Calculated properties

We ran GGA-PBEsol on P-site Sn (Sn$_\text{P}$) in vanadyl phosphate [C2/m, monoclinic] (1/4 substitution) and found that its cell parameter a is 9.589 Å, its b is 6.292 Å, its c is 6.330 Å, its average bond length at the dopant site (4 nearest neighbors) is 1.960 Å and its atomic volume change ΔΩ/Ω$_0$ is 9.892 %. We ran r²SCAN on Al-site In (In$_\text{Al}$) in AlNTi$_2$ [P6$_3$/mmc, hexagonal] (1/8 substitution) and found that its cell parameter a is 2.990 Å, its c is 13.70 Å, its average bond length at the dopant site (12 nearest neighbors) is 2.933 Å and its atomic volume change ΔΩ/Ω$_0$ is 1.179 %. When the Pb$_2$SeSnTe$_2$(100) surface [Imm2, orthorhombic] (slab thickness = 6.7 Å) is calculated with HSE (remark: doubtful: the step to a band edge, which was taken from another method's bands, may not hold here), the calculated E$_g$ (direct) is 0.243 eV. We ran r²SCAN on S-site P (P$_\text{S}$) (next to 6 Sn) in Pb$_2$S$_3$SeSn$_2$ [R3m, rhombohedral] (1/12 substitution) and found that its energy of substitution is 1.22 eV. When the neutral Si vacancy (V$_\text{Si}$) in FeLaSi [P4/nmm, tetragonal] (24-atom supercell) is calculated with GGA-PBE, the density of states N(E) averaged over approximately E$_F$ ± 0.4 eV is 1.080 states/eV per atom, the degree of spin polarisation around E$_F$ is -4.98 %, the total spin moment per cell is 0.473 Bohr magnetons and the maximum spin magnetic moment on a single atom is 0.149 Bohr magnetons. We ran r²SCAN+D3(BJ) on neutral interstitial N (N$_\text{i}$) in Bi$_3$Se$_4$ [R$\bar{3}$m, rhombohedral] (in the bismuth-rich limit, using a cell of 28 atoms) and found that its formation energy is 2.06 eV. We ran r²SCAN on the Ag$_2$NiSn(100) surface [Pmn2$_1$, orthorhombic] (slab thickness = 4.6 Å) (remark: doubtful) and found that its density of states N(E) averaged over approximately E$_F$ ± 0.2 eV is 0.608 states/eV per atom. We ran r²SCAN+D3(BJ) on a sheet of rhombohedral tungsten disulfide (number of layers: 1) and found that its electron effective mass is 0.30 m0.